Computed values

| Compound | Space group | System | Method | Remark | Result |
|---|---|---|---|---|---|
| hydroxylated monoclinic HfO2(-111), with 2.3 terminal OH and 2.3 bridging OH per nm² | - | F atom (bonded to N; one of 3 alike) of intact adsorbed NF3, coverage 0.76 per nm² | PBEsol ΔSCF on r²SCAN+rVV10 geometries | not checked against measurements; at best metastable, as a reacted form is lower; less sure, as electrons probably drifted into a level that the hole pulls down | chemical shift ΔE_b of the fluorine 1s binding energy relative to fluorine bonded to nitrogen in NF3 vapour -1.28 eV |
| α-cristobalite SiO2(101) with 4.9 Si-CH3 per nm² | - | F atom (bonded to Si of the surface) of reacted NF3 (split into CH3F2N (with CH3 from the slab, with no bond to the surface) and F (on Si)), coverage 0.61 per nm² | r²SCAN ΔSCF on r²SCAN+rVV10 geometries | not checked against measurements; other products may be lower | chemical shift ΔE_b of the fluorine 1s binding energy relative to fluorine bonded to nitrogen in NF3 vapour -3.20 eV; F 1s initial-state shift vs. N-bound F in NF3(g) -2.56 eV; core-hole screening part of the F 1s CLS relative to F bonded to N in an isolated NF3 molecule -0.64 eV |
| Si-I | - | nearest-neighbor Bi_Si–F_i pair, charge 0, atom: F with 1 Si at 1.73 Å, part of the defect | HSE06 ΔSCF on r²SCAN geometries | such values missed their lab check, which had only other elements; one k-point can split like atoms by about 0.3 eV | F 1s core-level shift with respect to the fluorine interstitial in the +1 charge state -3.34 eV |
| F/a-Al2O3 at 7.2 F atoms nm⁻² | - | F atom (bonded to Al of the surface; one of 2 alike) of reacted NF3 (split into NO (with O from the slab, with no bond to the surface) and 3 × F (on Al)), coverage 0.90 per nm² | r²SCAN ΔSCF on r²SCAN+rVV10 geometries | not checked against measurements; one small patch, and a learned potential made the glass; the surface is metastable, as it has a lower form; other products may be lower; less sure, as electrons probably drifted into a level that the hole pulls down | chemical shift ΔE_b of the fluorine 1s binding energy relative to fluorine bonded to nitrogen in NF3 vapour -2.96 eV; core-hole screening part of the F 1s CLS relative to F bonded to N in an isolated NF3 molecule -1.29 eV |
| monoclinic InGaZnO4 | P2/m | nearest-neighbor F_O–Mg_Zn pair, Ga and Zn ordered in rows, charge +1, on the O site with 1 Zn at 1.98 Å and 3 In at 2.15 to 2.17 Å, atom: F with 1 Mg at 2.03 Å and 3 In at 2.34 to 2.36 Å, part of the defect | r²SCAN ΔSCF | such values missed their lab check, which had only other elements | F 1s BE shift referenced to the fluorine-on-oxygen defect with charge +1 0.23 eV; initial-state component of the F 1s XPS chemical shift, referenced to fluorine substituting for oxygen in the +1 charge state 0.01 eV; F 1s XPS shift due to final-state effects (referenced to fluorine substituting for oxygen in the +1 charge state) 0.22 eV |
| p(2×1)-O/Mo(110) (0.5 ML, threefold hollow) | - | F atom (bonded to 3 Mo of the surface; one of 2 alike) of reacted XeF2 (split into Xe (with no bond to the surface) and 2 × F (on Mo)), coverage 0.89 per nm² | PBEsol ΔSCF on r²SCAN+rVV10 geometries | not checked against measurements; other products may be lower | BE(F 1s) + Φ(adsorbate-free surface) − BE(F 1s, F bonded to Xe in XeF2 gas) -1.85 eV |